{"formula": "w-AlN", "case": "Ge-on-Al substitution complexed with a N-site vacancy, q = -3, S = 1/2, approximate Cs symmetry", "xc": "HSE06", "net spin on all the Al atoms [electrons]": 0.27, "net spin on all the Ge atoms [electrons]": 0.39, "net spin on all the N atoms [electrons]": 0.34}